{"compound": "a free-standing (0001) film of 6 cation layers cut from wurtzite (P63mc) GaN", "system": "2×2 cell, with 3 × (F⁻ added on the positive face and H⁺ added on the negative face) per 35 Å² cell", "method": "r2SCAN+rVV10", "remark": "not checked against measurements", "change from the bulk in the spacing between cation layers 1 and 2 (counted from the polarization's positive face) [%]": -0.1, "change from the bulk in the spacing between cation layers 2 and 3 (counted from the polarization's positive face) [%]": -0.1, "change from the bulk in the spacing between cation layers 3 and 4 (counted from the polarization's positive face) [%]": -0.1, "change from the bulk in the spacing between cation layers 4 and 5 (counted from the polarization's positive face) [%]": 0.0, "change from the bulk in the spacing between cation layers 5 and 6 (counted from the polarization's positive face) [%]": 0.2}
{"compound": "wurtzite GaN with 33.3% Lu on the cation sublattice", "system": "(0001) film, +1% epitaxial strain, one Ga32Lu16N48 SQS supercell", "method": "GGA-PBEsol", "remark": "not checked against measurements", "electromechanical coupling kt² [%]": 14.1}
{"compound": "monoclinic P21/c ZrO2", "system": "epitaxial constraint: polar phase (111), biaxial strain -3%, orientation chosen by lowest energy for this phase", "method": "DFT-LDA", "remark": "not checked against measurements", "energy relative to the polar Pca21 film [meV per formula unit]": 13.6}
{"compound": "reaction C3H6(g) + e⁻ → C2H3⁻(g) + CH3(g)", "system": "parent molecule: propene", "method": "ωB97M-V//ωB97X-D3(BJ)", "remark": "not checked against measurements", "thermochemical threshold energy at 0 K [eV]": 3.63}
{"compound": "reaction WF2Cl3(g) + e⁻ → WF2Cl2(g) + Cl⁻(g)", "method": "CCSD(T)//ωB97X-D3(BJ)", "remark": "not checked against measurements", "thermochemical threshold energy at 0 K [eV]": -0.20}
{"compound": "wurtzite Al0.75Sc0.25N with 2.08% In on the cation sublattice", "system": "fully relaxed Al35Sc12InN48 supercell, one special quasi-random structure", "method": "DFT-LDA", "remark": "not checked against measurements", "lattice constant a [Å]": 3.207, "lattice constant c [Å]": 4.970}
{"compound": "*Al(CH3)3 + *TaBr5 → *Al(CH3)3Br + *TaBr4 on Al-terminated Al3Ta(110)", "method": "harmonic transition-state theory on r2SCAN+rVV10//rev-vdW-DF2", "remark": "the same calculation in rev-vdW-DF2 missed its lab check on barriers; close to its periodic image, so may depend on the cell's size; only an estimate, as no saddle converged; further bonds break past the saddle", "log10 of the forward rate constant in s⁻¹ (200 °C, per site at unit coverages)": 3.7, "log10 of the forward rate constant in s⁻¹ (300 °C, per site at unit coverages)": 5.1, "log10 of the forward rate constant in s⁻¹ (400 °C, per site at unit coverages)": 6.2, "log10 of the backward rate constant in s⁻¹ (300 °C, per site at unit coverages)": 0.2}
{"compound": "ZrN", "space_group": "Fm-3m", "system": "dissolved Co, rich limits set by the pure elements or spontaneous vacancies, ignoring other compounds", "method": "PBEsol on r2SCAN geometries", "remark": "not checked against measurements", "equilibrium activation energy of diffusion as an interstitial, from its most stable site (Zr-rich) [eV]": 4.26, "equilibrium activation energy of diffusion as an interstitial, from its most stable site (N-rich) [eV]": 5.06}
{"compound": "zinc-blende aluminum arsenide", "space_group": "F-43m", "system": "P incorporated on the As sublattice (P_As), charge state q = 0", "method": "r²SCAN", "displacement of P from the lattice site [Å]": 0.00}
{"compound": "fragmentation of adsorbed SiH3SiH into SiH3 and SiH adspecies on Si-terminated CoSi2(111)", "method": "r2SCAN+rVV10//rev-vdW-DF2", "remark": "the same calculation in rev-vdW-DF2 missed its lab check; an earlier saddle may be higher", "activation barrier from the adsorbed reactant [eV]": 0.26}
{"compound": "surface reaction RuCl2(CO)3_ads + Al_ads → RuCl(CO)3_ads + AlCl_ads on Al-terminated RuAl(100)", "method": "rev-vdW-DF2", "Ru-Cl distance in the transition state (breaking bond) [Å]": 2.67, "Cl-Al distance in the transition state (forming bond) [Å]": 4.03, "magnitude of the transition state's imaginary frequency (rigid slab) [cm-1]": 45, "net Bader charge on the adsorbate in the transition state [e]": -2.74, "zero-point correction to the forward barrier [eV]": -0.05}
{"compound": "decomposition of adsorbed CH3CO to adsorbed CH3 and adsorbed CO on Ru(0001) with 13.8 preadsorbed O atoms per nm²", "system": "cell cross-section 1.02 nm^2", "method": "rev-vdW-DF2", "remark": "this method missed its lab check on clean surfaces' barriers; the layer rearranges into a higher form than its reference, and a lower one may exist", "activation barrier from the adsorbed reactant [eV]": 1.23, "reverse activation barrier from the separately adsorbed products [eV]": 0.77, "energy of the transition state less that on the clean surface, both relative to the gas [eV]": 1.80}
{"compound": "phenol adsorbed on Si(100)-(2×1), with one H on each dimer atom", "system": "coverage 0.85 per nm², intact", "method": "r2SCAN+rVV10", "shortest nonbonded distance from adsorbate H to surface H [Å]": 1.99}
{"compound": "amorphous Al2O3 surface bearing 7.2 OH groups per nm²", "system": "reaction OH* + nPrCOOH → C4H7O2* + H2O (nPrCOOH = butanoic acid), A = 1.11 nm², P = 10 Pa", "method": "transition-state theory on ωB97M-V//r2SCAN+rVV10", "remark": "r2SCAN+rVV10 missed its lab check on sticking probabilities; one patch of a glass that a learned potential made; other bonds change too; the slab has a lower form; with estimated vibrations", "log10 of the net rate per site in s⁻¹, ignoring competing reactions (150 °C)": 4.4, "log10 of the net rate per site in s⁻¹, ignoring competing reactions (250 °C)": 4.4, "log10 of the net rate per site in s⁻¹, ignoring competing reactions (350 °C)": 4.3, "log10 of the net rate per site in s⁻¹, ignoring competing reactions (450 °C)": 4.2}
{"compound": "LaGeI", "space_group": "P-3m1", "system": "r2SCAN-optimized geometry", "method": "HSE", "remark": "without dispersion, so weakly bound layers or chains may lie too far apart", "ballistic conductance per area (across the (0001) plane) [×10¹⁵ S/m²]": 0.0244, "ballistic conductance per area (across the (10-10) plane) [×10¹⁵ S/m²]": 0.261, "ballistic conductance per area (across the (11-20) plane) [×10¹⁵ S/m²]": 0.271, "ballistic conductance per area (across the (10-11) plane) [×10¹⁵ S/m²]": 0.249}
{"compound": "Ru(CO)2 + C2H4 dissociation channel of the isolated Ru(C2H4)(CO)2 molecule", "method": "B2GP-PLYP-D3(BJ)//ωB97X-D3(BJ)", "remark": "not checked against measurements", "bond dissociation energy at 0 K [eV]": 1.65}
{"compound": "hydroxylated (101) surface of α-cristobalite SiO2 with 4.9 single silanol groups nm⁻²", "system": "etch step (*O)3SiF + FNO(g) → (*O)2SiF2 + *ONO (FNO breaking the Si-O back bond), 1.63 nm^2 surface supercell", "method": "HSE06-D3(BJ)//r2SCAN+rVV10", "remark": "not checked against measurements", "adsorption energy before reaction (negative if bound) [eV]": -0.41, "reaction energy (from the separated reactants to the product) [eV]": 0.39}
{"compound": "otherwise unpassivated GaAs(110) surface", "system": "reaction CH3* + H* → CH4(g) (recombinative desorption) at two bonded surface atoms (Ga-CH3 and As-H), periodic surface cell, 1.35 nm²", "method": "r2SCAN+rVV10", "C-H distance at the transition state (a bond that the reaction forms) [Å]": 1.59, "Ga-C distance at the transition state (a bond that the reaction breaks) [Å]": 2.13, "As-H distance at the transition state (a bond that the reaction breaks) [Å]": 1.82, "lower bound on the transition state's imaginary frequency [cm-1]": 1127}
{"compound": "gas-phase reaction LaCp2(OEt) → LaCp2 + OEt", "method": "PBE0-D3(BJ)", "La-O distance to the leaving ligand in the reactant [Å]": 2.130, "total Wiberg-Mayer bond order to the leaving ligand": 1.06, "relaxed force constant of the bond that breaks [N/m]": 242, "Bader charge on the leaving ligand in the reactant [e]": -0.70, "electronic dissociation energy to unrelaxed fragments [kJ/mol]": 470}
{"compound": "the gas-phase reaction SiH3(NsBu2) → SiH(NsBu2) + H2", "method": "transition-state theory on ωB97M-V//PBE0-D3(BJ)", "remark": "not checked against measurements", "log10 of the high-pressure rate constant in s⁻¹ (200 °C)": -14.5, "log10 of the high-pressure rate constant in s⁻¹ (300 °C)": -9.6, "log10 of the high-pressure rate constant in s⁻¹ (400 °C)": -6.2}
{"compound": "unpassivated clean GaN(11-20) surface", "system": "neutral Si atom on Ga's site, periodic surface cell, 1.14 nm²", "method": "r2SCAN+rVV10", "remark": "the reference has a trapped carrier, so it depends on that one's depth", "mean length of the Si atom's bonds to the host (in the top atomic layer) [Å]": 1.76, "mean length of the Si atom's bonds to the host (in the second atomic layer) [Å]": 1.77, "mean length of the Si atom's bonds to the host (in the third atomic layer) [Å]": 1.78, "mean length of the Si atom's bonds to the host (in the fourth atomic layer) [Å]": 1.78, "mean length of the Si atom's bonds to the host (in the fifth atomic layer) [Å]": 1.78}
{"compound": "additional N atom in a-MoN", "system": "in one cell, at the most stable site, with nearby atoms Mo 1.99, Mo 2.12, Mo 2.18, Mo 2.21, Mo 2.26 Å away", "method": "r²SCAN", "remark": "a learned potential made the glass", "vibrational frequency of N in the fixed host (lowest of three modes) [cm⁻¹]": 436, "vibrational frequency of N in the fixed host (middle of three modes) [cm⁻¹]": 519, "vibrational frequency of N in the fixed host (highest of three modes) [cm⁻¹]": 601}
{"compound": "platinum silicide", "space_group": "Pnma", "system": "off-center substitutional H at the Si site", "method": "r²SCAN", "remark": "not checked against measurements; the crystal distorts easily, so it may depend on the cell", "formation energy relative to that of H's most stable site (extreme Pt-rich limit, where a native defect costs no energy) [eV]": 0.00, "formation energy relative to that of H's most stable site (extreme Si-rich limit, where a native defect costs no energy) [eV]": 0.27, "formation energy relative to that of H's most stable site (chemical potentials midway between their two extremes) [eV]": 0.00}
{"compound": "rhodium silicide", "space_group": "Pnma", "system": "freestanding nanowire (growth direction [001], diameter 0.47 nm), wire stoichiometry Rh4Si4, 8 atoms in the 1D unit cell", "method": "r²SCAN", "remark": "not checked against measurements; partly reconstructed from the ideal cut", "excess energy over the bulk crystal (0 K) [eV/atom]": 1.560, "excess energy per nominal surface area (0 K) [J/m²]": 2.13}